AlHSe (#131), temperature: 300, grain: 20, mass of: Al, mass: 9.0 / Boltzmann equation in the hybrid HSE06, with Al's mass set to 9 / relative coherence contribution to the lattice thermal conductivity at 300 K (BTE, HSE06, mass of one element modified): 0.94 % / proportion of heat-carrying phonon scattering due to 4-phonon interactions at 300 K (Peierls-Boltzmann equation, HSE06 hybrid functional, one element assigned a different mass): 5.9 % / 50% heat accumulation mean free path Λ50 at 300 K from the Boltzmann transport equation (HSE06, mass substitution on one element): 71.5 nm / lattice thermal conductivity along the a axis at 300 K from the Boltzmann transport equation using HSE06, with the mass of one element altered: 30.07 W/mK / b-axis lattice thermal conductivity κ_lat at 300 K with mass substitution on one element (HSE06, phonon BTE): 30.07 W/mK / lattice thermal conductivity along the c axis at 300 K (BTE, HSE06) with the atomic mass of one element altered: 17.48 W/mK
AlGaMgN4Si (#82), temperature: 300 / hybrid DFT (HSE06) / BTE-calculated κ_latt in the direction of easiest heat flow at 300 K (DFT-HSE06): 71.70 W/mK / directionally averaged lattice thermal conductivity κL of the isotopically pure crystal at 300 K from the HSE06 phonon BTE: 74.42 W/mK / HSE06-BTE ratio of four-phonon to total scattering for heat-conducting modes at T = 300 K: 1.5 % / MFP below which phonons contribute 50% of κ_lat at 300 K (HSE06, BTE): 240.8 nm / lattice thermal conductivity κa at 300 K (Boltzmann transport, HSE06 hybrid functional): 71.70 W/mK / κL along b at 300 K (BTE, HSE06): 71.70 W/mK
Au6Ga6Mg4Rh (#229) / DFT (r2SCAN) / D_calc: 10.31 g/cc / energy relative to the most stable decomposition products: 44 meV atom⁻¹ / cohesive energy Ec: 3.35 eV atom⁻¹ / DOS at EF: 0.18 per eV per atom
HgTaS2 (P63/mmc) / rev-vdW-DF2 / cell volume per atom: 22 Å³/atom